MACE-MPA-0 (machine-learned potential) run on Ru2IrCuAl4 (P4/mmm), neutral Ir-on-Ru antisite (site 1 of 2), 32-atom cell, from the pure elements finished: defect formation energy = -0.64 eV
GAM run on lead monoxide (P2_12_12_1), (100) face, 7.9 Å thick layer finished: computed band gap = 1.72 eV [experimental value: bulk PbO (litharge (α, tetragonal), P4/nmm): band gap 1.9 eV]
r²SCAN run on Sr4MoAlO8 (Cmmm), V_Sr[0] (site 1 of 2), 28-atom supercell, referenced to the pure elements finished: defect formation energy = 4.47 eV
PBEsol run on C14 HfMn2 finished: density of states within about 0.4 eV of the Fermi level = 1.264 states/eV per atom, spin polarisation near the Fermi level = 10.60 %, largest spin moment on one atom = 0.683 μB
PBEsol run on double perovskite Ba2UZnO6, V_U[0], supercell size: 40 atoms finished: mean outward shift of the defect site's first shell of neighbours = 0.231 Å, largest shift of a host atom = 0.298 Å
PET-OMat-S (machine-learned potential) run on PtSeTe (C2/m), Sb_Te, 1 out of 12 finished: substitution energy = 0.10 eV
r2SCAN+D3(BJ) run on WMo3ReS10 (Cm), sheet, 1 layer thick finished: energy of formation = -0.84 eV per atom
TM run on Ca2Rh4NiB4 (Fmmm), Zr substituting for Ca, 1 in 8 (remark: doubtful: it includes the strain energy of another functional's geometry) finished: substitution energy = 0.11 eV